{"compound": "wurtzite cadmium monosulfide", "space_group": "P6₃mc, no. 186", "system": "boron substituting for sulfur", "method": "HSE06", "minimum B–S interatomic distance in charge state +3 [Å]": 1.84, "B off-site displacement, q = +3 [Å]": 2.74, "minimum B–S interatomic distance in charge state +1 [Å]": 1.83, "B off-site displacement, q = +1 [Å]": 2.94, "minimum B–Cd interatomic distance in charge state -1 [Å]": 2.26, "B off-site displacement, q = -1 [Å]": 0.06}